Q: What does PET-OMat-S+D3(BJ) (machine-learned potential) give for a cesium atom occupying a potassium lattice site (Cs_K) in tetragonal RbKMg2H6 [P4/mmm, No. 123] (1 out of 4)?
A: The substitutional energy is 0.5 eV.

Task: estimate the TM result for a neutral phosphorus self-interstitial (P_i) in triclinic In5AlP3As3 [P1, No. 1] (calculated in a cell of 24 atoms) (remark: doubtful).
Answer: net μ_spin per cell 0.333 Bohr magnetons and maximum site-projected spin moment 0.058 Bohr magnetons